Calculations on MgGa₂I₄ in C2/m, #12 with r²SCAN+rVV10 yield a net magnetization of 0.0 Bohr magnetons per atom.
With the Bethe-Salpeter equation (on r²SCAN's bands), we obtain for antifluorite dipotassium monoxide in Fm3̄m, #225 a Bethe-Salpeter binding energy Eb of the first singlet exciton of 0.774 eV, an energy separation from S1 to the first bright excitonic state of 0.000 meV, a total oscillator strength of the first bright excitonic transition of 3.17 per nm³ and a lowest bright exciton oscillator strength for optimally polarised light of 3.2 per nm³.
Calculations on zirconium(III) chloride (ZrCl₃) in P6₃/mcm, #193 with rVV10 yield a mass density of 3.12 g/cc and a DOS at the Fermi level of 0.37 per eV per atom. As measured, ZrCl3 (phase not stated) has a density of 3.05 g/cm³.
With hybrid DFT (HSE06), we obtain for TaNbO₄Br₂ in P2₁/m, #11 a calculated smallest direct gap of 2.52 eV.
Calculations on Li₂LaAs₂ in P3̄m1, #164 with DFT (r2SCAN) yield a volume per atom of 23 Å³ per atom.
Calculations on ZnGaSbTe in R3m, #160 with r²SCAN+rVV10 yield an enthalpy of formation of -0.3 eV atom⁻¹.
With r²SCAN+rVV10, we obtain for LiSiC in P3̄m1, #164 an enthalpy of formation of -0.1 eV atom⁻¹.
With DFT (r2SCAN), we obtain for layered perovskite samarium dititanate a mass density of 6.34 g/cc and a decomposition energy ΔEd (compound minus competing phases) of -26 meV/atom.
With r²SCAN+rVV10, we obtain for CaIr₂B₂ in Fddd, #70 an enthalpy of formation of -0.7 eV atom⁻¹.
With DFT (r2SCAN), we obtain for Li₃MgZrN₃ in R3m, #160 (remark: without LO-TO splitting) a highest optical phonon frequency at Γ of 659 cm⁻¹.
Calculations on PtSO4 in P42/m with hybrid DFT (HSE06) yield a calculated electronic band gap of 4.1 eV.
With r²SCAN+D4, we obtain for RhSe₃ in C2/m, #12 a net magnetization of 0.0 Bohr magnetons per atom.